First-principles data

Compound, Symmetry, experimental value, Method, Result
wurtzite InP, -, "InP (F-43m): shear modulus 33 GPa, Young's modulus 95 GPa (polycrystal)", MACE-MPA-0 (machine-learned potential), Hill shear modulus 28.24 GPa; E_Hill 74.01 GPa; elastic constant C11 105.4 GPa; elastic constant C12 55.42 GPa; elastic constant C13 37.11 GPa; elastic constant C33 115.7 GPa
tetragonal La2CoO4, I4/mmm, -, CHGNet 0.3.0 (machine-learned potential), Hill shear modulus 35.25 GPa; E_Hill 95.32 GPa; elastic constant C11 166.5 GPa; elastic constant C12 112.1 GPa; elastic constant C13 66.37 GPa; elastic constant C33 154.3 GPa
MgHf₂Zr, "Pmm2, #25", -, SevenNet-0 (machine-learned potential), Hill shear modulus 15.68 GPa; E_Hill 44.20 GPa
TiHfNbN₃, "P3m1, #156", -, PET-OMat-S (machine-learned potential), Hill shear modulus 127.0 GPa; E_Hill 328.3 GPa; elastic constant C11 414.7 GPa; elastic constant C12 158.3 GPa; elastic constant C13 212.2 GPa; elastic constant C33 385.6 GPa